Crystal; System; Theory; θ_max(F–Ti–F) [°]
gaseous TiF3Cl⁻; doublet, anion of: chlorotrifluorotitanium; ωB97X-D3(BJ); 123